## galena (PbS) in Fm-3m, (001) surface, 5.9 Å film
LDA results
remark: doubtful: it includes the strain energy of another functional's geometry
specific surface energy: 0.25 J m-2

## TaNb₃N₄ in Cm, O substitutional on N (next to 6 Nb), 1 in 12
r2SCAN results
N(E) within ~0.4 eV of E_F: 0.121 states/eV per atom

## NaPF6 in R-3, neutral Na vacancy, 32-atom cell
r2SCAN results
total spin moment m_s of the cell: 1 Bohr magnetons
maximum local spin moment: 0.082 Bohr magnetons

## Fe₂CoPd in P4/mmm
PBEsol results
N(E) within ~0.4 eV of E_F: 0.854 states/eV per atom
spin polarisation of the electronic states near the Fermi level: -60.96 %
maximum local spin moment: 2.864 Bohr magnetons

## LaCu2Si2 in I4/mmm
PBEsol results
N(E) within ~0.2 eV of E_F: 0.279 states/eV per atom

## Co₆PdPtSi₈ in R3
SevenNet-0 (machine-learned potential) results
Debye temperature Θ_D from the average sound velocity: 415.3 K

## titanium dioxide(B), (001)-oriented surface, 6.3 Å film
Buckingham (force field) results
specific surface energy: 1.04 J m-2
measured: TiO2 (rutile, P42/mnm): mean surface energy 2.2 J/m² (anhydrous surface)

## Zr₃TiPt₄Si₄ in Pm
r2SCAN+rVV10+SOC results
N(E) within ~0.4 eV of E_F: 0.299 states/eV per atom

## LaRuSi in P4/nmm, Fe substitutional on Ru, 1 in 8
SCAN results
remark: doubtful: it includes the strain energy of another functional's geometry
substitution energy E_sub: 1.21 eV

## (010) HfMoO₅ surface in Cm, 9.6 Å film
r2SCAN results
mean distance to the closest neighbouring atom: 1.855 Å
slab thickness d between the centres of the outermost atoms: 9.684 Å
closest atom–atom distance: 1.682 Å

## Be₃MgO₄ in I-42m, Cu substitutional on Mg, 1 in 8
PBE results
substitution energy E_sub: 4.81 eV

## (11-20) AlBNP surface in P3m1, 9.5 Å film
PBE results
E_vac − E_CBM: 3.43 eV

## Ti2Cu in I4/mmm, (100) surface, 7.2 Å film
r2SCAN results
specific surface energy: 2.30 J m-2

## KTlCl2 in P-3m1, (10-10) surface, 7.5 Å film
PBE+D4 results
E_vac − E_CBM: 2.35 eV

## (11-20) In₂GaP₂As surface in P3m1, 8.2 Å film
HSE03 results
calculated smallest direct gap: 1.820 eV

## In₂GaTe₃ in P-3m1, Sn substitutional on In, 12.5% Sn
optB88-vdW results
N(E) within ~0.4 eV of E_F: 0.452 states/eV per atom